{"formula": "OH-terminated m-HfO2(-111) (terminal OH: 2.3 nm⁻², bridging OH: 2.3 nm⁻²)", "case": "N atom (bonded to 2 C and Al, and to Hf of the surface; one of 2 alike) of intact adsorbed Al(NMe2)3, coverage 0.76 × 10¹⁴ cm⁻²", "xc": "r²SCAN on r²SCAN+rVV10 geometries", "Bader charge of N (ground state) [e]": -1.44, "Bader charge of N (with the core hole, counting its charge) [e]": -1.28, "adsorbate's gain of Bader electrons with the core hole (which overstates the charge transfer)": 0.18, "range of the initial-state N 1s shifts over the like atoms (highest less lowest) [eV]": 0.19}
{"formula": "hexagonal TaSi2", "sg": "P6222", "case": "N_i defect, energetically preferred site, N with 2 Si and 1 Ta neighbors", "xc": "DFT-r2SCAN", "Bader charge of N [e]": -2.17, "Bader volume of N [Å³]": 10.9}
{"formula": "bare Ge(100), with buckled dimers (p(2×2))", "case": "N atom (in C2H6N; bonded to 2 C, and to Ge of the surface) of the adsorbed product of the step Ti(NMe2)4 → Ti(NMe2)3* + NMe2*, coverage 0.78 per nm²", "xc": "r²SCAN on r²SCAN+rVV10 geometries", "remark": "the product may have lower forms", "Bader charge of N (ground state) [e]": -1.26, "Bader charge of N (with the core hole, counting its charge) [e]": -1.20, "adsorbate's gain of Bader electrons with the core hole (which overstates the charge transfer)": 0.30}
{"formula": "hexagonal La2O3", "sg": "P-3m1", "case": "Hf on La's site next to N on O's site, charge 0, on the O site with 4 La at 2.37 to 2.45 Å, atom: N with 1 Hf at 1.96 Å and 3 La at 2.39 Å, part of the defect", "xc": "DFT-r2SCAN", "Bader charge of N (ground state) [e]": -1.65}
{"formula": "single N atom inserted into amorphous Ir45Ta55", "case": "single cell, most stable site, Ta neighbors at 2.08, 2.12, 2.18, 2.23, 2.31, 2.48 Å", "xc": "DFT-r2SCAN", "remark": "a learned potential made the glass", "Bader charge of N [e]": -1.75, "rough partial volume of N [Å³]": 3.8, "largest displacement of a host atom (one of Ta) [Å]": 0.60}
{"formula": "NH2/NH-terminated β-Si3N4(0001) with 6.0 NH2 nm⁻² and 6.0 NH nm⁻²", "case": "N atom (in a molecule with no bond to the surface; bonded to 2 C and Ti; accepting an H bond from N; one of 4 alike) of intact adsorbed Ti(NMe2)4, coverage 0.67 × 10¹⁴ cm⁻²", "xc": "r²SCAN on r²SCAN+rVV10 geometries", "Bader charge of N (ground state) [e]": -1.26, "Bader charge of N (with the core hole, counting its charge) [e]": -1.19, "adsorbate's gain of Bader electrons with the core hole (which overstates the charge transfer)": 0.06, "range of the initial-state N 1s shifts over the like atoms (highest less lowest) [eV]": 0.44}
{"formula": "bare NiSi(010), in the setting Pnma, whose b is the shortest axis", "case": "N atom (bonded to 2 C and Si) of intact adsorbed SiH2(NEt2)2, coverage 0.44 per nm²", "xc": "r²SCAN on r²SCAN+rVV10 geometries", "remark": "the thin slab distorts; the surface is metastable, as it has a lower form", "Bader charge of N (ground state) [e]": -1.58, "Bader charge of N (with the core hole, counting its charge) [e]": -1.34, "adsorbate's gain of Bader electrons with the core hole (which overstates the charge transfer)": 0.51}
{"formula": "OH-terminated amorphous Ta2O5 (4.7 OH nm⁻²)", "case": "N atom (in C9H17N2Zr; bonded to 2 C and Zr; one of 2 alike) of the adsorbed product of the step O-H* + ZrCp(NMe2)3 → O-Zr(C5H5)(NMe2)2* + HNMe2, coverage 0.79 × 10¹⁴ cm⁻²", "xc": "r²SCAN on r²SCAN+rVV10 geometries", "remark": "one small patch, and a learned potential made the glass; the surface is metastable, as it has a lower form; the product may have lower forms", "Bader charge of N (ground state) [e]": -1.29, "Bader charge of N (with the core hole, counting its charge) [e]": -1.21, "adsorbate's gain of Bader electrons with the core hole (which overstates the charge transfer)": 0.11, "range of the initial-state N 1s shifts over the like atoms (highest less lowest) [eV]": 0.27}
{"formula": "bare Mo(110)", "case": "N atom (in C4H12N2Ti; bonded to 2 C and Ti) of the adsorbed product of the step Ti(NMe2)3* → Ti(NMe2)2* + NMe2* (earlier: Ti(NMe2)4 dissociates at its bond to NMe2), coverage 0.89 per nm²", "xc": "r²SCAN on r²SCAN+rVV10 geometries", "remark": "the product may have lower forms", "Bader charge of N (ground state) [e]": -1.27}
{"formula": "wurtzite GaN", "sg": "P63mc", "case": "Ti_i defect, charge +4, atom: N with 1 Ti at 1.82 Å and 3 Ga at 2.03 to 2.07 Å, 1.8 Å from the defect", "xc": "DFT-r2SCAN", "Bader charge of N (ground state) [e]": -1.47, "change in the Bader charge of N (from the perfect crystal) [e]": 0.14}
{"formula": "clean (100) surface of MgO", "case": "N atom (bonded to H, C and Si, and to Mg of the surface; one of 2 alike) of intact adsorbed SiH2(NHtBu)2, coverage 0.71 × 10¹⁴ cm⁻²", "xc": "r²SCAN on r²SCAN+rVV10 geometries", "Bader charge of N (ground state) [e]": -1.57, "Bader charge of N (with the core hole, counting its charge) [e]": -1.37, "adsorbate's gain of Bader electrons with the core hole (which overstates the charge transfer)": 0.14}
{"formula": "Ru(0001) slab with an ordered (2×2) overlayer of O adatoms in threefold hcp positions (¼ monolayer)", "case": "N atom (bonded to 2 C and Si, and to Ru of the surface) of intact adsorbed SiH2(NEt2)2, coverage 0.57 × 10¹⁴ cm⁻²", "xc": "r²SCAN on r²SCAN+rVV10 geometries", "remark": "partly dissociated, with a bond stretched by over 18%; at best metastable, as a reacted form is lower; a bond of the surface opens", "Bader charge of N (ground state) [e]": -1.38, "Bader charge of N (with the core hole, counting its charge) [e]": -1.29, "adsorbate's gain of Bader electrons with the core hole (which overstates the charge transfer)": 0.64}
{"formula": "hexagonal BN", "case": "H_i–Mg_B complex, at the measured lattice, charge 0, atom: N with 2 B at 1.39 to 1.40 Å and 1 Mg at 1.91 Å, 1.6 Å from the defect", "xc": "DFT-r2SCAN", "Bader charge of N (ground state) [e]": -2.20, "change in the Bader charge of N (from the perfect crystal) [e]": 0.02}
{"formula": "bare (001) surface of C54-TiSi2", "case": "N atom (in C6H18N3Ti; bonded to 2 C and Ti) of reacted TiCp(NMe2)3 (split into C6H18N3Ti (on Si and Ti) and C5H5 (on Ti)), coverage 0.64 × 10¹⁴ cm⁻²", "xc": "r²SCAN on r²SCAN+rVV10 geometries", "remark": "the thin slab distorts; the surface is metastable, as it has a lower form; other products may be lower; a charge-transfer final state, so the main line may lie higher", "Bader charge of N (with the core hole, counting its charge) [e]": -1.18, "adsorbate's gain of Bader electrons with the core hole (which overstates the charge transfer)": 0.79}